DFT results

r2SCAN gives the (0001) facet of rhombohedral InAg4 (space group R-3m, rhombohedral) (11.7 Å thick layer) an electron work function of 4.39 eV.

r2SCAN predicts that the (100) facet of tetragonal NiIr8 (space group I4/mmm, tetragonal) (8.1 Å thick layer) has an electron work function of 4.85 eV.

PBEsol gives the (001) facet of monoclinic W2Ti2C3 (space group C2/m, monoclinic) (10.3 Å thick layer) an electron work function of 4.16 eV.

rev-vdW-DF2 gives a sheet of MnAlTe4 (space group P2/m) (1 layer) an electron work function of 5.29 eV.

r²SCAN+SOC predicts that the (010) facet of orthorhombic Mo2WTa (space group Imm2, orthorhombic) (9.0 Å thick layer) has an electron work function of 4.63 eV.

MS-PBEl predicts that the (101) surface of NbPd2Al3 (space group P4/mmm) (14.1 Å film) has an electron work function of 4.34 eV.

HSE06 predicts that the (100) facet of tetragonal Ti3HfP2 (space group I4mm, tetragonal) (5.4 Å thick layer) has an electron work function of 3.67 eV.

r2SCAN gives a (10-11) film of Cr8Ru5 (about 8 Å thick) an electron work function of 4.45 eV.

r²SCAN+SOC predicts that the (100) facet of tetragonal AuV8 (space group I4/mmm, tetragonal) (17.7 Å thick layer) (remark: doubtful: a missing or small moment may come from starting with too little spin, or none) has an electron work function of 3.92 eV.

N12 gives the (010) facet of monoclinic AgPdS4 (space group P2/c, monoclinic) (3.9 Å thick layer) an electron work function of 5.05 eV.

HSE06 gives the (010) facet of orthorhombic Al4AuPtBa2 (space group Amm2, orthorhombic) (10.7 Å thick layer) an electron work function of 3.77 eV.

BEEF-vdW predicts that the (11-20) facet of hexagonal AuLuSi (space group P-6m2, hexagonal) (4.3 Å thick layer) has an electron work function of 4.37 eV.

vdW-DF-C09 predicts that a thin film exposing the (001) face of AlLaGe2 (slab thickness of about 7 Å, indexed in the ordered cell, Al atoms nearest the surface replaced with Co) has an electron work function of 3.77 eV.

PBEsol predicts that the (100) facet of tetragonal Pt7MnSi2 (space group I4/mmm, tetragonal) (5.9 Å thick layer) (remark: not the ground state) has an electron work function of 5.15 eV.

HSE06 gives the (001) facet of tetragonal rubidium (space group I4/mmm, tetragonal) (21.3 Å thick layer) an electron work function of 2.10 eV. When Rb (Im-3m) is measured, the work function is 2.2 eV (polycrystal, preferred literature value).

HSE06 gives the (100) surface of CaPd4Bi2 (space group P42/mnm) (4.0 Å film) an electron work function of 4.44 eV.